DFT results

We ran DD-r2SCANH with spin-orbit coupling on Y(OH)2Cl (space group P21/m, monoclinic) and found that its energy by which the lowest direct gap exceeds the band gap with the DD-r2SCANH functional is 0.00 eV.